DFT (r2SCAN) predicts that Mg2Pd2Si3 in C2/m, No. 12 has a CIELAB lightness L* of 79, an a* coordinate in CIELAB color space of -2, a CIELAB b* of -1 and a C* (CIELAB color) of 2. DFT (r2SCAN) predicts that ScTiCoIr in F-43m, No. 216 has an ωp of 3.29 eV, an rms band velocity at the Fermi level of 4.34 ×10⁵ m/s, a product of resistivity and mean free path of 20.6 ×10⁻¹⁶ Ω m² and a current spin polarisation P of 82 %. r2SCAN+rVV10 shifted to the HSE06 gap gives C3H6O2 in P21/c a RI at 589 nm (vibration direction 35° from a) of 1.48, a refractive index n for 589 nm light polarised at 34° to the c axis of 1.57 and a nb(589 nm) of 1.61. r2SCAN+U gives Mn2FeAlO6 in P1 a Pugh's ratio B/G of 2.43, a longitudinal elastic wave velocity (vl) of 7.95 km/s, a transverse speed of sound of 4.10 km/s, an average sound velocity of 4.59 km/s, a θD of 638 K and a theoretical minimum κL of 2.0 W/(m K). r2SCAN+U gives Rb2NaU2O7 in Cmcm, No. 63 an E(VB) − E(VB−1) in the spin channel of the valence-band maximum of 0.00 eV and an energy separation between the spin-up and spin-down valence-band maxima of 0.97 eV. r2SCAN+U gives MgCoSnF6 in P312, No. 149 an elastic stiffness C11 of 122 GPa, an elastic stiffness C12 of 68.5 GPa, an elastic stiffness C13 of 61.8 GPa, an elastic stiffness C33 of 80.7 GPa, an elastic stiffness C44 of 33.2 GPa and an elastic stiffness C15 of 10.4 GPa. DFT (r2SCAN) gives AgZrVO5 in C2/c, No. 15 a mn* at 17° to the bc-plane normal of 0.97 m_e, a b-axis electron effective mass of 1.3 m_e and an electron m* at 17° relative to the c axis of 3.0 m_e. DFT (r2SCAN) predicts that Tl2SeO4 in P2_12_12_1, No. 19 has a Se–O nearest-neighbor distance of 1.65 Å and a Tl–O nearest-neighbor distance of 2.68 Å.